First-principles data

crystal, space group, case, theory, remark, calculated electronic band gap [eV]
orthorhombic MoRu2Co, Pmm2, -, DFT-PBEsol, -, 0.00
triclinic In2SiS3, P-1, "free-standing 2D crystal, 3 monolayers", DFT-HSE06, "doubtful: the k-points may have missed a band edge, or a crossing of bands", 2.39
rhombohedral MgI2, R-3m, -, HSE06+D3, -, 4.49
Pt6CuAgZn, Fmm2, -, HISS, -, 0.00
LaTlSeTe, R3m, "(11-20) surface, 8.9 Å film", DFT-r2SCAN, -, 1.91
Nb3W4Mo4, -, "(100)-oriented film, ~14 Å thick, indexed on the ordered crystal's axes, outermost W replaced by Co", HISS, -, 0.00
(100)-oriented tetragonal Ru4FeIr4 surface, I4/mmm, film thickness 8.0 Å, DFT-HSE06, -, 0.00
(010)-oriented orthorhombic Ba3Al2GeSi surface, Imm2, film thickness 12.5 Å, DFT (LDA), -, 0.00
tetragonal Pd2OCl2, I4_1/amd, -, DD-RSH-CAM, -, 3.18
(100)-oriented orthorhombic ordered InSe0.5S0.5 surface, Pmn2_1, film thickness 10.1 Å, DFT-HSE06, -, 1.96
(110)-oriented tetragonal CrRu2Zn surface, P4/mmm, film thickness 6.1 Å, DFT-HSE06, -, 0.00
orthorhombic ZrCr5MoP4, Amm2, -, AM05, -, 0.00
tetragonal Sc5As4Se, I4/m, -, HISS, -, 0.00
Zr3Fe2Au, -, "(101)-oriented film, roughly 9 angstroms thick, using the ordered phase's crystallographic axes", DFT-PBEsol, -, 0.00
tetragonal CaCo4As2, P4_2/mnm, -, DFT-r2SCAN, -, 0.00
Zr2TiCu, P4/mmm, -, r2SCAN-L, -, 0.00
(110)-oriented tetragonal ordered LaP0.5As0.5 surface, P4/mmm, film thickness 6.0 Å, DFT-HSE06, -, 0.46
(0001)-oriented hexagonal VPt3 surface, P6_3/mmc, film thickness 6.7 Å, DFT-HSE06, -, 0.00
orthorhombic Ag2CrGaF8, Cmmm, -, r2SCAN+rVV10, -, 2.24
tetragonal MgVRu2, P4/mmm, -, DFT-HSE06, -, 0.00
SrCa2Au3, P4/mmm, "(110) surface, 10.3 Å film", HISS, -, 0.00
rhombohedral CoPtF6, R-3, -, DFT-HSE06, -, 3.21
monoclinic CuHg2BSe4, C2, -, DFT-r2SCAN, doubtful: the gap is so narrow that the bands may be crossed or inverted, 0.03
(001)-oriented orthorhombic KLiO surface, Cmce, film thickness 12.8 Å, DFT-HSE06, -, 3.23